Calculated properties

Q: What does r2SCAN give for FeCo6Ga5 (Cmmm)?
A: The magnetization M is 0.00 μB per atom.

Task: estimate the r2SCAN+U result for RbNpVO6 (C2).
Answer: magnetization M 0.11 μB per atom

Task: estimate the r2SCAN+U+rVV10 result for VBrCl2 (P-1).
Answer: magnetization M 0.00 μB per atom

Task: estimate the r2SCAN+U result for Ba2NiRuO6 (Fm-3m).
Answer: magnetization M 0.40 μB per atom

Task: estimate the r2SCAN+rVV10 result for Rb3YNp2S6 (C2/m).
Answer: magnetization M 0.67 μB per atom

Task: estimate the r2SCAN result for W2Mn3Co (R-3m).
Answer: magnetization M 0.35 μB per atom

Task: estimate the r2SCAN result for CrRuGa (I4mm).
Answer: magnetization M 0.00 μB per atom

Q: What does r2SCAN give for TiV4Ga (Cmmm)?
A: The magnetization M is 0.00 μB per atom.

Task: estimate the r2SCAN+U result for NaZnVCl6 (P-31c).
Answer: magnetization M 0.00 μB per atom

Q: What does r2SCAN+rVV10 give for Nb2F13 (P-1)?
A: The magnetization M is 0.07 μB per atom.

Task: estimate the r2SCAN result for Y2Sc3Ir2 (C2/m).
Answer: magnetization M 0.00 μB per atom

Q: What does r2SCAN give for RuOF (P2_1/c)?
A: The magnetization M is 0.00 μB per atom.

Q: What does r2SCAN give for Fe3CoPd4 (C2/m)?
A: The magnetization M is 1.62 μB per atom.

Task: estimate the r2SCAN result for ScCoAl (P-62m).
Answer: magnetization M 0.00 μB per atom

Task: estimate the r2SCAN result for Ti2VPt (Ama2).
Answer: magnetization M 0.00 μB per atom

Task: estimate the r2SCAN result for ZrMnZn17 (R3m).
Answer: magnetization M 0.22 μB per atom